DFT results

Task: estimate the r²SCAN+U+rVV10 result for CoZn2Br6 (Ibam, #72).
Answer: effective mass of holes in the c direction 4.5 m_0, hole mass along the b-axis 4.8 m_0 and a-axis hole mass m_h,a 13 m_0

Q: What does r²SCAN give for Pu2O2S (P-3m1)?
A: The hole eff. mass (ab plane) is 5.9 m_0 and the effective mass of holes in the c direction is 1.7 m_0.

Q: What does r²SCAN+U give for UK3I2Cl6 (C2/m, #12)?
A: The hole mass along the b-axis is 2.3 m_0 and the effective mass of holes in the c direction is 8.5 m_0.

Task: estimate the r²SCAN result for IrCd2K2O6 (C2/m, #12).
Answer: a-axis hole mass m_h,a 1.3 m_0 and hole mass along the b-axis 3.7 m_0

Q: What does r²SCAN+rVV10 give for RuHfI6 (P-31m, #162)?
A: The hole eff. mass (ab plane) is 7.6 m_0 and the effective mass of holes in the c direction is 6.7 m_0.

Task: estimate the r²SCAN+rVV10 result for ZrSm2Rb2Se6 (C2/m, #12).
Answer: hole mass along the b-axis 0.45 m_0, a-axis hole mass m_h,a 0.51 m_0 and effective hole mass along the ab-plane normal 12 m_0

Task: estimate the r²SCAN result for NbCa7Si2N9 (P21/m, #11).
Answer: hole mass along the b-axis 0.67 m_0, hole effective mass at 33 degrees from the crystallographic c direction 1.3 m_0 and effective mass of holes at 33° to the bc-plane normal 26 m_0

Q: What does r²SCAN give for Sc2Na3SbSe6 (C2/m, #12)?
A: The a-axis hole mass m_h,a is 0.65 m_0, the hole mass along the b-axis is 0.92 m_0 and the effective hole mass along the ab-plane normal is 5.5 m_0.

Q: What does r²SCAN give for Rb4P2S6·6H2O (P21/c, #14)?
A: The effective mass of holes in the c direction is 16 m_0, the hole mass along the b-axis is 19 m_0 and the effective hole mass m_h along the reciprocal axis a* is 38 m_0.

Q: What does r²SCAN give for Hf2GdLaO7 (Imma, #74)?
A: The a-axis hole mass m_h,a is 1.4 m_0, the hole mass along the b-axis is 1.7 m_0 and the effective mass of holes in the c direction is 1.8 m_0.

Q: What does r²SCAN+rVV10 give for Gd2SiBr2 (P-3m1, #164)?
A: The hole eff. mass (ab plane) is 0.99 m_0 and the effective mass of holes in the c direction is 25 m_0.

Task: estimate the r²SCAN result for MgCa2TeO6 (C2/m, #12).
Answer: hole mass along the b-axis 1.3 m_0, hole effective mass at 2 degrees from the crystallographic c direction 1.5 m_0 and effective mass of holes at 2° to the bc-plane normal 13 m_0

Q: What does r²SCAN give for Li2YPuO6 (R-3)?
A: The hole eff. mass (ab plane) is 5.8 m_0 and the effective mass of holes in the c direction is 5.5 m_0.

Q: What does r²SCAN+U give for V2MnTeO7 (P-1, #2)?
A: The hole effective mass at 14° from the b axis is 3.2 m_0, the hole effective mass m_h* at 13° from [100] is 12 m_0 and the hole effective mass m_h* at 7° from the (001) normal is 24 m_0.

Task: estimate the r²SCAN result for Zn2Fe2OTe3 (P-4m2).
Answer: hole eff. mass (ab plane) 0.83 m_0

Task: estimate the r²SCAN result for NbRb3F8 (P63mc, #186).
Answer: effective mass of holes in the c direction 2.2 m_0

Task: estimate the r²SCAN+rVV10 result for SnCl4·2H2O (Pbcn).
Answer: hole mass along the b-axis 0.90 m_0, a-axis hole mass m_h,a 12 m_0 and effective mass of holes in the c direction 23 m_0

Task: estimate the r²SCAN+rVV10 result for RbBSe3 (P21/c).
Answer: effective mass of holes at 7° to the bc-plane normal 0.92 m_0, hole mass along the b-axis 1.1 m_0 and hole effective mass at 7 degrees from the crystallographic c direction 2.4 m_0

Q: What does r²SCAN+rVV10 give for C24H26Cl2CoN4O16 (P-1, #2)?
A: The hole mass along the b-axis is 1.7 m_0.

Task: estimate the r²SCAN+rVV10 result for C13H13BrN2O4 (P-1, #2).
Answer: hole effective mass at 2° from the b axis 7.3 m_0

Task: estimate the r²SCAN result for Ba2Ag2TeSeF2 (P4mm).
Answer: hole eff. mass (ab plane) 0.52 m_0

Task: estimate the r²SCAN+rVV10 result for TmHo2K3Se6 (C2/m, #12).
Answer: a-axis hole mass m_h,a 0.49 m_0, hole mass along the b-axis 0.49 m_0 and effective hole mass along the ab-plane normal 3.0 m_0

Q: What does r²SCAN+rVV10 give for CH3O4PZn (R-3, #148)?
A: The hole eff. mass (ab plane) is 9.1 m_0 and the effective mass of holes in the c direction is 4.5 m_0.

Task: estimate the r²SCAN result for Na3Dy2(BO3)3 (Amm2).
Answer: a-axis hole mass m_h,a 1.7 m_0, effective mass of holes in the c direction 2.6 m_0 and hole mass along the b-axis 6.5 m_0

Task: estimate the r²SCAN result for MgAs2Se4 (C2/m).
Answer: hole effective mass at 2 degrees from the crystallographic c direction 0.54 m_0, hole mass along the b-axis 0.56 m_0 and effective mass of holes at 2° to the bc-plane normal 1.4 m_0

Q: What does r²SCAN give for DyI3O9 (P21/c, #14)?
A: The hole effective mass at 3 degrees from the crystallographic c direction is 2.1 m_0, the effective mass of holes at 3° to the bc-plane normal is 6.2 m_0 and the hole mass along the b-axis is 7.7 m_0.

Task: estimate the r²SCAN+rVV10 result for K2RbSeF (P4/mmm, #123).
Answer: hole eff. mass (ab plane) 1.1 m_0 and effective mass of holes in the c direction 6.4 m_0

Q: What does r²SCAN give for ZrTlF5 (P21/c, #14)?
A: The hole effective mass at 8 degrees from the crystallographic c direction is 1.6 m_0, the effective mass of holes at 8° to the bc-plane normal is 2.2 m_0 and the hole mass along the b-axis is 2.9 m_0.

Q: What does r²SCAN give for In(SO4)(OH) (C2/c)?
A: The hole effective mass m_h* at 14° from [100] is 1.3 m_0, the hole mass along the b-axis is 3.1 m_0 and the hole effective mass m_h* at 14° from the (001) normal is 3.5 m_0.

Q: What does r²SCAN give for CaLaON (Pbcm)?
A: The effective mass of holes in the c direction is 0.32 m_0 and the hole mass along the b-axis is 7.5 m_0.

Q: What does r²SCAN give for AlAsO4 (I41md, #109)?
A: The hole eff. mass (ab plane) is 1.3 m_0 and the effective mass of holes in the c direction is 2.0 m_0.

Q: What does r²SCAN give for MoAgNaO4 (Pnma, #62)?
A: The hole mass along the b-axis is 1.5 m_0, the a-axis hole mass m_h,a is 5.5 m_0 and the effective mass of holes in the c direction is 7.6 m_0.